r²SCAN+rVV10 predicts that AgAlSiTe4 in No. 82 (at 600 K) has a lattice thermal conductivity within one 100 nm grain (a) of 0.86 W/(m K), a lattice thermal conductivity within one 100 nm grain (b) of 0.86 W/(m K) and a lattice thermal conductivity within one 100 nm grain (c) of 0.82 W/(m K). r²SCAN+rVV10 gives Si2Te3 in No. 162 (at 300 K) a lattice thermal conductivity within one 100 nm grain (a) of 3.0 W/(m K), a lattice thermal conductivity within one 100 nm grain (b) of 3.0 W/(m K) and a lattice thermal conductivity within one 100 nm grain (c) of 0.59 W/(m K). r²SCAN+rVV10 gives Mg2CdZnSe4 in No. 121 (at 300 K) a lattice thermal conductivity within one 100 nm grain (a) of 3.8 W/(m K), a lattice thermal conductivity within one 100 nm grain (b) of 3.8 W/(m K) and a lattice thermal conductivity within one 100 nm grain (c) of 2.9 W/(m K). r2SCAN predicts that MgCdGe2P4 in No. 82 (at 300 K) has a lattice thermal conductivity within one 100 nm grain (a) of 5.2 W/(m K), a lattice thermal conductivity within one 100 nm grain (b) of 5.2 W/(m K) and a lattice thermal conductivity within one 100 nm grain (c) of 4.5 W/(m K). r²SCAN+rVV10 predicts that CrTeS in No. 156 (at 600 K) (remark: metallic, and in good metals electrons carry most of the heat; the lattice part leaves out scattering by electrons, so may be too high) has a lattice thermal conductivity within one 100 nm grain (a) of 2.6 W/(m K), a lattice thermal conductivity within one 100 nm grain (b) of 2.6 W/(m K) and a lattice thermal conductivity within one 100 nm grain (c) of 0.41 W/(m K). r2SCAN predicts that MgIrO4 in No. 30 (at 600 K) has a lattice thermal conductivity within one 100 nm grain (a) of 3.7 W/(m K), a lattice thermal conductivity within one 100 nm grain (b) of 6.4 W/(m K) and a lattice thermal conductivity within one 100 nm grain (c) of 9.2 W/(m K). r²SCAN+rVV10 gives Ba3SeS2 in No. 164 (at 600 K) a lattice thermal conductivity within one 100 nm grain (a) of 1.8 W/(m K), a lattice thermal conductivity within one 100 nm grain (b) of 1.8 W/(m K) and a lattice thermal conductivity within one 100 nm grain (c) of 1.7 W/(m K). r²SCAN+rVV10 predicts that TiO(IO3)2 in No. 36 (at 300 K) has a lattice thermal conductivity within one 100 nm grain (a) of 1.9 W/(m K), a lattice thermal conductivity within one 100 nm grain (b) of 2.8 W/(m K) and a lattice thermal conductivity within one 100 nm grain (c) of 2.9 W/(m K). r²SCAN+rVV10 predicts that CdIn2SnAs4 in I-42m (at 300 K) has a lattice thermal conductivity within one 100 nm grain (a) of 4.3 W/(m K), a lattice thermal conductivity within one 100 nm grain (b) of 4.3 W/(m K) and a lattice thermal conductivity within one 100 nm grain (c) of 4.1 W/(m K). r2SCAN predicts that NiCrTiS4 in No. 74 (at 300 K) (remark: metallic, and in good metals electrons carry most of the heat; the lattice part leaves out scattering by electrons, so may be too high) has a lattice thermal conductivity within one 100 nm grain (a) of 3.7 W/(m K), a lattice thermal conductivity within one 100 nm grain (b) of 4.4 W/(m K) and a lattice thermal conductivity within one 100 nm grain (c) of 2.8 W/(m K). r2SCAN predicts that Mg2RhIrO6 in No. 146 (at 600 K) has a lattice thermal conductivity within one 100 nm grain (a) of 3.5 W/(m K), a lattice thermal conductivity within one 100 nm grain (b) of 3.5 W/(m K) and a lattice thermal conductivity within one 100 nm grain (c) of 4.1 W/(m K). r²SCAN+U predicts that rhombohedral La2NiMnO6 in R-3 (at 300 K) has a lattice thermal conductivity within one 100 nm grain (a) of 2.2 W/(m K), a lattice thermal conductivity within one 100 nm grain (b) of 2.2 W/(m K) and a lattice thermal conductivity within one 100 nm grain (c) of 2.6 W/(m K). r2SCAN gives YCuS2 in No. 62 (at 300 K) a lattice thermal conductivity within one 100 nm grain (a) of 1.1 W/(m K), a lattice thermal conductivity within one 100 nm grain (b) of 1.6 W/(m K) and a lattice thermal conductivity within one 100 nm grain (c) of 1.1 W/(m K). r2SCAN gives SrTi(BO3)2 in No. 148 (at 600 K) a lattice thermal conductivity within one 100 nm grain (a) of 3.1 W/(m K), a lattice thermal conductivity within one 100 nm grain (b) of 3.1 W/(m K) and a lattice thermal conductivity within one 100 nm grain (c) of 1.5 W/(m K). r2SCAN predicts that Sr2PtRuO6 in No. 12 (at 600 K) has a lattice thermal conductivity within one 100 nm grain (a) of 1.5 W/(m K), a lattice thermal conductivity within one 100 nm grain (b) of 2.3 W/(m K) and a lattice thermal conductivity within one 100 nm grain (c) of 2.6 W/(m K). r2SCAN predicts that PtF4 in No. 43 (at 300 K) has a lattice thermal conductivity within one 100 nm grain (a) of 2.8 W/(m K), a lattice thermal conductivity within one 100 nm grain (b) of 3.6 W/(m K) and a lattice thermal conductivity within one 100 nm grain (c) of 1.8 W/(m K). r2SCAN predicts that KAgNpS3 in Cmcm (at 300 K) has a lattice thermal conductivity within one 100 nm grain (a) of 2.0 W/(m K), a lattice thermal conductivity within one 100 nm grain (b) of 0.43 W/(m K) and a lattice thermal conductivity within one 100 nm grain (c) of 1.7 W/(m K). r2SCAN gives La2O2Se in No. 194 (at 600 K) a lattice thermal conductivity within one 100 nm grain (a) of 3.6 W/(m K), a lattice thermal conductivity within one 100 nm grain (b) of 3.6 W/(m K) and a lattice thermal conductivity within one 100 nm grain (c) of 2.4 W/(m K). r2SCAN gives PrSbO4 in No. 14 (at 300 K) a lattice thermal conductivity within one 100 nm grain (a) of 1.8 W/(m K), a lattice thermal conductivity within one 100 nm grain (b) of 3.0 W/(m K) and a lattice thermal conductivity within one 100 nm grain (c) of 3.2 W/(m K). r2SCAN predicts that Bi2CuO4 in No. 108 (at 300 K) has a lattice thermal conductivity within one 100 nm grain (a) of 3.4 W/(m K), a lattice thermal conductivity within one 100 nm grain (b) of 3.4 W/(m K) and a lattice thermal conductivity within one 100 nm grain (c) of 4.9 W/(m K). r2SCAN predicts that SrPtIrO6 in P312 (at 600 K) has a lattice thermal conductivity within one 100 nm grain (a) of 4.1 W/(m K), a lattice thermal conductivity within one 100 nm grain (b) of 4.1 W/(m K) and a lattice thermal conductivity within one 100 nm grain (c) of 1.4 W/(m K). r2SCAN predicts that Nd4N2Se3 in No. 15 (at 300 K) has a lattice thermal conductivity within one 100 nm grain (a) of 1.4 W/(m K), a lattice thermal conductivity within one 100 nm grain (b) of 1.5 W/(m K) and a lattice thermal conductivity within one 100 nm grain (c) of 1.7 W/(m K). r2SCAN gives Ba4La2RuSbO12 in No. 12 (at 300 K) a lattice thermal conductivity within one 100 nm grain (a) of 1.4 W/(m K), a lattice thermal conductivity within one 100 nm grain (b) of 1.4 W/(m K) and a lattice thermal conductivity within one 100 nm grain (c) of 1.3 W/(m K). r2SCAN predicts that ordered FeSe1.5S0.5 in No. 6 (at 600 K) has a lattice thermal conductivity within one 100 nm grain (a) of 7.0 W/(m K), a lattice thermal conductivity within one 100 nm grain (b) of 10 W/(m K) and a lattice thermal conductivity within one 100 nm grain (c) of 7.0 W/(m K).